DFT results

Crystal, Symmetry, Case, Method, Result
tetragonal MnFe6Pt2Ni intermetallic, P4mm, "Co_Fe center (next to 8 Fe and 4 Ni), 16.7% Co", v2-sregTM, D(E) averaged from about 0.4 eV below to about 0.4 eV above E_F 0.859 states/eV per atom; spin polarisation near the Fermi level -27.58 %; total magnetization of the cell 17.04 μ_B; largest local magnetic moment (spin contribution) 2.947 μ_B
hexagonal Y3NiZn2Al3 intermetallic, P-62m, "He_i^{0} center, 27-atom cell", r2SCAN+rVV10, D(E) averaged from about 0.4 eV below to about 0.4 eV above E_F 0.539 states/eV per atom